According to r²SCAN, the (201) surface of HfCoGe [Pnma] has a workfunction of 4.04 eV.